Calculated properties

formula & symmetry & case & theory & remark & result \\
\hline
LiTiO2 & - & (001) film, about 8 Å thick, with In for the outermost Ti & optB88-vdW & - & electronic DOS in a window of about ±0.2 eV centered on the Fermi energy 0.218 states/eV per atom \\
ReCoP(010) surface & Pnma, #62 & t$_{film}$ = 7.6 Å & WC & - & electronic DOS in a window of about ±0.2 eV centered on the Fermi energy 0.934 states/eV per atom \\
Zr3CN2 & P-3m1 & - & PBEsol & - & electronic DOS in a window of about ±0.2 eV centered on the Fermi energy 0.309 states/eV per atom \\
CoCuSi$_{2}$ & - & film with its surfaces parallel to the (010) planes, thickness ≈ 11 Å, indices referred to the ordered cell, Ag substituted for the outermost Cu & PBE & - & electronic DOS in a window of about ±0.2 eV centered on the Fermi energy 0.448 states/eV per atom \\
FeSi-type AlPt(001) surface & - & t$_{film}$ = 4.9 Å & PBEsol & - & electronic DOS in a window of about ±0.2 eV centered on the Fermi energy 0.385 states/eV per atom \\
AgAl & P-6m2 & (11-20) surface, 7.4 Å film & PBE & doubtful & electronic DOS in a window of about ±0.2 eV centered on the Fermi energy 0.309 states/eV per atom \\
HfTiSi$_{4}$(010) surface & Amm2, #38 & t$_{film}$ = 7.2 Å & PBE & - & electronic DOS in a window of about ±0.2 eV centered on the Fermi energy 0.717 states/eV per atom \\
CaCoNiP$_{2}$ & I$\bar{4}$m2, #119 & - & PBEsol & - & electronic DOS in a window of about ±0.2 eV centered on the Fermi energy 0.723 states/eV per atom; spin polarisation in the vicinity of the Fermi level -27.98 %; largest on-site spin moment 0.485 Bohr magnetons \\
SnSTe & P3m1 & sheet, 4 layers & rev-vdW-DF2 & - & electronic DOS in a window of about ±0.2 eV centered on the Fermi energy 0.392 states/eV per atom \\
MoPI & P63mc & sheet, 3 layers & PBE+D3(BJ) & - & electronic DOS in a window of about ±0.2 eV centered on the Fermi energy 0.394 states/eV per atom \\
Cs$_{2}$ZrPAs(010) surface & Immm, #71 & t$_{film}$ = 10.7 Å & r2SCAN+SOC & - & electronic DOS in a window of about ±0.2 eV centered on the Fermi energy 0.868 states/eV per atom \\
W$_{2}$MoSi$_{6}$ & Fmmm, #69 & - & PBE & - & electronic DOS in a window of about ±0.2 eV centered on the Fermi energy 0.077 states/eV per atom \\
WMoSi$_{4}$(110) surface & P4/mmm, #123 & t$_{film}$ = 6.8 Å & optB88-vdW & - & electronic DOS in a window of about ±0.2 eV centered on the Fermi energy 0.604 states/eV per atom \\
Ti$_{2}$GeSi$_{3}$(100) surface & C2, #5 & t$_{film}$ = 8.4 Å & LDA & - & electronic DOS in a window of about ±0.2 eV centered on the Fermi energy 0.522 states/eV per atom \\
PdTeSe(11$\bar{2}$0) surface & P3m1, #156 & t$_{film}$ = 9.8 Å & PBE & - & electronic DOS in a window of about ±0.2 eV centered on the Fermi energy 0.302 states/eV per atom \\
hcp Ru & P63/mmc & (10-10) surface, 11.7 Å film & LDA (VWN) & - & electronic DOS in a window of about ±0.2 eV centered on the Fermi energy 1.140 states/eV per atom \\
CoPtNi(010) surface & Imm2, #44 & t$_{film}$ = 8.9 Å & PBEsol & - & electronic DOS in a window of about ±0.2 eV centered on the Fermi energy 1.253 states/eV per atom; spin polarisation in the vicinity of the Fermi level -66.89 %; largest on-site spin moment 2.016 Bohr magnetons \\
lacunar spinel GaTa$_{4}$Se$_{8}$(001) surface & - & t$_{film}$ = 5.2 Å & PBEsol & - & electronic DOS in a window of about ±0.2 eV centered on the Fermi energy 0.648 states/eV per atom \\
fcc iridium(001) surface & - & t$_{film}$ = 5.8 Å & LDA & - & electronic DOS in a window of about ±0.2 eV centered on the Fermi energy 1.151 states/eV per atom \\
NbWS$_{2}$Se$_{2}$ & Cm, #8 & two-dimensional (2D) nanosheet, 2-layer slab & LDA & - & electronic DOS in a window of about ±0.2 eV centered on the Fermi energy 0.554 states/eV per atom \\
FePd & R-3m & (10-10) surface, 6.3 Å film & PBE & - & electronic DOS in a window of about ±0.2 eV centered on the Fermi energy 0.856 states/eV per atom; spin polarisation in the vicinity of the Fermi level -63.72 %; largest on-site spin moment 3.037 Bohr magnetons \\
CaAu2Cd & Fm-3m & (110) surface, 9.7 Å film & AM05 & doubtful & electronic DOS in a window of about ±0.2 eV centered on the Fermi energy 0.462 states/eV per atom \\
SrCaPt$_{2}$Cd(010) surface & Imm2, #44 & t$_{film}$ = 5.8 Å & PBEsol & - & electronic DOS in a window of about ±0.2 eV centered on the Fermi energy 0.376 states/eV per atom \\
Ni$_{2}$GaSb(100) surface & Pmn2$_{1}$, #31 & t$_{film}$ = 7.3 Å & LDA & - & electronic DOS in a window of about ±0.2 eV centered on the Fermi energy 0.727 states/eV per atom \\
B1 indium mononitride(001) surface & - & t$_{film}$ = 18.6 Å & LDA & doubtful & electronic DOS in a window of about ±0.2 eV centered on the Fermi energy 0.069 states/eV per atom \\
CsCl-type MgPd(110) surface & - & t$_{film}$ = 4.5 Å & PBE & - & electronic DOS in a window of about ±0.2 eV centered on the Fermi energy 0.354 states/eV per atom \\
TaMo(010) surface & Cmmm, #65 & t$_{film}$ = 13.8 Å & LDA & - & electronic DOS in a window of about ±0.2 eV centered on the Fermi energy 0.762 states/eV per atom \\
TiTaGe$_{2}$Si$_{2}$ & C2, #5 & - & PBE & - & electronic DOS in a window of about ±0.2 eV centered on the Fermi energy 0.301 states/eV per atom \\
Hf$_{2}$Au(001) surface & I4/mmm, #139 & t$_{film}$ = 5.8 Å & r2SCAN & - & electronic DOS in a window of about ±0.2 eV centered on the Fermi energy 1.896 states/eV per atom \\
NiAl$_{2}$ & Immm, #71 & - & r2SCAN & - & electronic DOS in a window of about ±0.2 eV centered on the Fermi energy 0.259 states/eV per atom; mean Fermi speed 7.762 10⁵ m/s \\
VZn$_{3}$(111) surface & Pm$\bar{3}$m, #221 & t$_{film}$ = 6.5 Å & PBEsol & - & electronic DOS in a window of about ±0.2 eV centered on the Fermi energy 1.433 states/eV per atom \\
elemental chromium(110) surface & Im$\bar{3}$m, #229 & t$_{film}$ = 10.1 Å & PBE & doubtful & electronic DOS in a window of about ±0.2 eV centered on the Fermi energy 0.974 states/eV per atom \\